DFT results

| Compound | Symmetry | System | Theory | Result |
|---|---|---|---|---|
| Cu2MgBaP2 | P-3m1 | under biaxial strain of +1% in the (11-20) plane, other dimensions fixed | r²SCAN | ⟨dNN⟩ 2.584 angstrom; shortest bond length from Cu to its first coordination sphere 2.368 angstrom; maximum first-shell bond length around copper 2.381 angstrom |
| ordered ScZr0.5Ti0.5Cu4 | I4/mmm | in the Sc2ZrTiAg8 lattice | r²SCAN | ⟨dNN⟩ 2.833 angstrom; mean Cu-site bond distance (CN = 10) 2.900 angstrom |
| HgBaNaSb | F-43m | - | r²SCAN | ⟨dNN⟩ 3.487 angstrom; a-axis lattice constant 8.052 angstrom; mean Ba-site bond distance (CN = 8) 3.487 angstrom |
| D022 Pd3Nb | - | [110]–[001] shear strain: +1.8% | r²SCAN | ⟨dNN⟩ 2.756 angstrom; shortest bond length from Pd to its first coordination sphere 2.755 angstrom; maximum first-shell bond length around palladium 2.817 angstrom |